Computed values

compound; method; E_a from the adsorbed reactant [eV]
CCHCHCC(ads) → CHCHC(ads) + C2(ads) on Mo(321); RPBE//rev-vdW-DF2; 1.03
Ru(10-15): cyclo[C(CHC)CHCHCHCHCH]* → cyclo[C(CC)CHCHCHCHCH]* + H*; RPBE//rev-vdW-DF2; 0.95